Computed values

Task: estimate the HSE06 result for monoclinic CeNa₃Se₆V₂ (C2/m).
Answer: theoretical Eg^dir 1.57 eV

Task: estimate the HSE06 result for NaCdScF6 (P42nm).
Answer: theoretical Eg^dir 7.62 eV and theoretical band-gap energy (incl. SOC) 7.50 eV

Task: estimate the HSE06 result for Rb2TcH9 (P-62m).
Answer: theoretical Eg^dir 6.17 eV and theoretical band-gap energy (incl. SOC) 6.02 eV

Task: estimate the HSE06 result for rhombohedral CrI₁₂Zr₆ (R3̄).
Answer: theoretical Eg^dir 1.62 eV, theoretical band-gap energy (incl. SOC) 1.57 eV and theoretical Eg^dir (with SOC) 1.60 eV

Q: What does HSE06 give for CaIrO3-type alumina?
A: The theoretical Eg^dir is 6.49 eV and the theoretical band-gap energy (incl. SOC) is 6.49 eV.
In the lab, Al2O3 (phase not stated) shows a band gap of 8.7 eV (approximate value). In the lab, Al2O3 (α, R-3c) shows a band gap of 8.7 eV (single crystal).

Task: estimate the HSE06 result for cubic Ag₃Te₄TiTl (P4̄3m).
Answer: theoretical Eg^dir 2.17 eV, theoretical band-gap energy (incl. SOC) 1.57 eV and theoretical Eg^dir (with SOC) 1.95 eV

Task: estimate the r2SCAN result for monoclinic AlCr₂Na₃S₆ (C2/m).
Answer: theoretical Eg^dir 2.12 eV

Task: estimate the r2SCAN result for monoclinic AgBiF₆Tl₂ (C2/m).
Answer: theoretical Eg^dir 2.70 eV and theoretical band-gap energy (incl. SOC) 2.36 eV

Task: estimate the HSE06 result for MgP4 (P21/c).
Answer: theoretical Eg^dir 1.33 eV and theoretical band-gap energy (incl. SOC) 1.20 eV

Q: What does r2SCAN give for monoclinic CoK₃Rh₂Se₆ (C2/m)?
A: The theoretical Eg^dir is 1.21 eV.

Q: What does r²SCAN+U give for PuTa6Cl18 (R-3)?
A: The theoretical Eg^dir is 0.78 eV and the theoretical band-gap energy (incl. SOC) is 0.24 eV.

Q: What does HSE06 give for orthorhombic AuCsS₂Zn (Cmme)?
A: The theoretical Eg^dir is 2.75 eV, the theoretical band-gap energy (incl. SOC) is 2.51 eV and the theoretical Eg^dir (with SOC) is 2.52 eV.

Task: estimate the HSE06 result for triclinic C₂₂H₂₄S₂ (P1̄).
Answer: theoretical Eg^dir 3.36 eV and theoretical band-gap energy (incl. SOC) 3.36 eV

Q: What does HSE06 give for trigonal Br₇INb₃ (P3m1)?
A: The theoretical Eg^dir is 1.22 eV.

Q: What does HSE06 give for triclinic RbLiSeO₃·2H₂O (P1)?
A: The theoretical Eg^dir is 6.37 eV and the theoretical band-gap energy (incl. SOC) is 5.97 eV.

Q: What does HSE06 give for BaMg2(BO3)2 (P-1)?
A: The theoretical Eg^dir is 5.75 eV and the theoretical band-gap energy (incl. SOC) is 5.61 eV.

Q: What does HSE06 give for triclinic H₂I₄Mn (P1̄)?
A: The theoretical Eg^dir is 3.47 eV and the theoretical band-gap energy (incl. SOC) is 3.38 eV.

Q: What does HSE06 give for W3MoTe2Se6 (P3m1)?
A: The theoretical Eg^dir is 0.90 eV, the theoretical band-gap energy (incl. SOC) is 0.60 eV and the theoretical Eg^dir (with SOC) is 0.60 eV.

Task: estimate the HSE06 result for Li3AtBr2 (Cc).
Answer: theoretical Eg^dir 4.67 eV, theoretical band-gap energy (incl. SOC) 4.00 eV and theoretical Eg^dir (with SOC) 4.00 eV

Q: What does HSE06 give for KTlBr4 (Pnna)?
A: The theoretical Eg^dir is 2.80 eV, the theoretical band-gap energy (incl. SOC) is 2.65 eV and the theoretical Eg^dir (with SOC) is 2.65 eV.

Q: What does r²SCAN+rVV10 give for triclinic C₁₆H₁₂Cl₂O₄ (P1̄)?
A: The theoretical Eg^dir is 3.65 eV.

Task: estimate the HSE06 result for orthorhombic CsGaS₃Sr (Cmcm).
Answer: theoretical Eg^dir 2.83 eV and theoretical band-gap energy (incl. SOC) 2.82 eV

Q: What does r2SCAN give for orthorhombic O₆RbTaTe (Imma)?
A: The theoretical Eg^dir is 3.52 eV and the theoretical band-gap energy (incl. SOC) is 3.10 eV.

Q: What does HSE06 give for monoclinic ordered K₁.₅Na₀.₅PuO₃ (C2/m)?
A: The theoretical Eg^dir is 2.89 eV.

Q: What does r²SCAN+rVV10 give for orthorhombic AuPRb (Cmce)?
A: The theoretical Eg^dir is 1.39 eV and the theoretical band-gap energy (incl. SOC) is 0.85 eV.

Task: estimate the HSE06 result for monoclinic Ag₄Ni₃O₁₀Sb₂ (C2/m).
Answer: theoretical Eg^dir 2.04 eV and theoretical band-gap energy (incl. SOC) 2.03 eV

Q: What does r²SCAN+U give for trigonal F₆PuRb₂ (P3̄m1)?
A: The theoretical Eg^dir is 2.24 eV and the theoretical band-gap energy (incl. SOC) is 1.99 eV.

Task: estimate the HSE06 result for Ruddlesden-Popper HfO₄Sr₂.
Answer: theoretical Eg^dir 5.44 eV, theoretical band-gap energy (incl. SOC) 5.26 eV and theoretical Eg^dir (with SOC) 5.38 eV

Task: estimate the HSE06 result for monoclinic C₂H₂N₄O₁₂ (P2₁/c).
Answer: theoretical Eg^dir 5.89 eV and theoretical band-gap energy (incl. SOC) 5.89 eV

Task: estimate the HSE06 result for triclinic C₂₂H₁₆Cl₂N₆O₄ (P1̄).
Answer: theoretical Eg^dir 2.47 eV and theoretical band-gap energy (incl. SOC) 2.33 eV

Task: estimate the r²SCAN+U result for monoclinic MnO₄Ta (C2/m).
Answer: theoretical Eg^dir 1.84 eV and theoretical band-gap energy (incl. SOC) 1.42 eV

Q: What does r²SCAN+rVV10 give for Rb2PH (Pnma)?
A: The theoretical Eg^dir is 1.38 eV.